Within r²SCAN+rVV10, a neutral missing calcium atom (V_Ca) in BaCaCuBiO5 [P4mm] (36 atoms per supercell) is found to have a density of states N(E) averaged over approximately EF ± 0.4 eV of 0.164 states/eV per atom.
Within r2SCAN, Zr substituting for Np in NpTe [Fm-3m] (1 in 16) is found to have a density of states N(E) averaged over approximately EF ± 0.4 eV of 1.291 states/eV per atom, an electron spin polarization in an energy window around EF of 64.36 %, a M_tot per cell of 65.19 μ_B and a largest on-site spin moment of 4.144 μ_B.
A neutral Si-on-Fe antisite in Fe2Co5Si [Pbam] (32-atom cell) was studied in HSE06, where its density of states N(E) averaged over approximately EF ± 0.4 eV equals 0.294 states/eV per atom, its electron spin polarization in an energy window around EF equals -19.62 %, its M_tot per cell equals 52.02 μ_B and its largest on-site spin moment equals 3.270 μ_B.
Within r2SCAN, a tantalum-on-yttrium substitution (Ta_Y) (13-fold site) in Y4Ir3Au [P4/mmm] (Ta doping level: 25%) is found to have a density of states N(E) averaged over approximately EF ± 0.4 eV of 0.574 states/eV per atom.
Within PBEsol, Ru substituting for Rh in C15 LuRh2 [Fd-3m] (1 in 16) is found to have a density of states N(E) averaged over approximately EF ± 0.4 eV of 0.750 states/eV per atom.
Within PBEsol, a neutral missing iridium atom (V_Ir) (site 1 of 3) in RuIr5 [Cmmm] (36 atoms per supercell) is found to have a density of states N(E) averaged over approximately EF ± 0.4 eV of 0.950 states/eV per atom.
Within HISS, La4BiAsSe2 [P2/m] is found to have a density of states N(E) averaged over approximately EF ± 0.4 eV of 0.337 states/eV per atom.
L12 NbRh3 was studied in LDA (VWN) (remark: doubtful: the average over energy may be far from the value at the Fermi level itself, and can even change the other way), where its density of states N(E) averaged over approximately EF ± 0.4 eV equals 0.633 states/eV per atom.
Within r²SCAN+SOC, a neutral chlorine self-interstitial (Cl_i) in La4InCl5 [P-1] (30 atoms per supercell) is found to have a density of states N(E) averaged over approximately EF ± 0.4 eV of 0.443 states/eV per atom.
Cl substituting for O (next to 2 Cu) in Ca2CuO3 [Immm] (1 in 15) was studied in HSE06, where its density of states N(E) averaged over approximately EF ± 0.4 eV equals 0.055 states/eV per atom.
Within SOGGA, a neutral missing lanthanum atom (V_La) in La3RhAg2In3 [P31m] (27 atoms per supercell) is found to have a density of states N(E) averaged over approximately EF ± 0.4 eV of 0.838 states/eV per atom.
Within WC, neutral hydrogen at an interstitial site (H_i) in MgScRh4 [F-43m] (24 atoms per supercell) is found to have a density of states N(E) averaged over approximately EF ± 0.4 eV of 0.757 states/eV per atom.
A neutral aluminum antisite on the magnesium site (Al_Mg) (site 2 of 2) in Mg3Pd12Al [P4/mmm] (32 atoms per supercell) was studied in r2SCAN, where its density of states N(E) averaged over approximately EF ± 0.4 eV equals 0.776 states/eV per atom.
Within r²SCAN+SOC, a magnesium-on-scandium substitution (Mg_Sc) (15-fold site) in Sc5Si3 [P6_3/mcm] (1 in every 20 substituted) is found to have a density of states N(E) averaged over approximately EF ± 0.4 eV of 0.588 states/eV per atom.
Within OFR2, Ag5In [R3m] (remark: doubtful) is found to have a density of states N(E) averaged over approximately EF ± 0.4 eV of 0.251 states/eV per atom.
A scandium-on-yttrium substitution (Sc_Y) (3-fold site) in Y5Ir2Pb [Fmmm] (1 in every 20 substituted) was studied in BEEF-vdW, where its density of states N(E) averaged over approximately EF ± 0.4 eV equals 0.961 states/eV per atom.
Within HSE06, a copper-on-chromium substitution (Cu_Cr) in L12 CrPt3 (1 in every 8 substituted) is found to have a density of states N(E) averaged over approximately EF ± 0.4 eV of 0.761 states/eV per atom, an electron spin polarization in an energy window around EF of 25.04 % and a largest on-site spin moment of 3.418 μ_B.
Within HSE06, a neutral missing platinum atom (V_Pt) (site 3 of 4) in Pt4SSe4Te3 [Pm] (24 atoms per supercell) is found to have a density of states N(E) averaged over approximately EF ± 0.4 eV of 0.192 states/eV per atom.
Within HSE06, CoNi3Pt4 [P1] is found to have a density of states N(E) averaged over approximately EF ± 0.4 eV of 0.285 states/eV per atom, an electron spin polarization in an energy window around EF of -16.70 % and a largest on-site spin moment of 2.327 μ_B.
A neutral missing selenium atom (V_Se) (site 3 of 3) in La8Ge3Se5 [R-3m] (32 atoms per supercell) was studied in r2SCAN, where its density of states N(E) averaged over approximately EF ± 0.4 eV equals 0.395 states/eV per atom.
Within PBEsol, a neutral nickel antisite on the copper site (Ni_Cu) (site 2 of 4) in Pt2NiCu9 [Cmmm] (24 atoms per supercell) is found to have a density of states N(E) averaged over approximately EF ± 0.4 eV of 0.705 states/eV per atom.
An arsenic-on-germanium substitution (As_Ge) (8-fold site) in Y4Ni2SnGe4 [P-1] (1 in every 12 substituted) was studied in HSE06, where its density of states N(E) averaged over approximately EF ± 0.4 eV equals 0.318 states/eV per atom.
A strontium-on-calcium substitution (Sr_Ca) in Ca2CoC [I-42d] (1 in every 12 substituted) was studied in HSE06, where its density of states N(E) averaged over approximately EF ± 0.4 eV equals 0.503 states/eV per atom.
Within vdW-DF3-opt1, Pd4Cu3As [I4/mmm] is found to have a density of states N(E) averaged over approximately EF ± 0.4 eV of 0.435 states/eV per atom.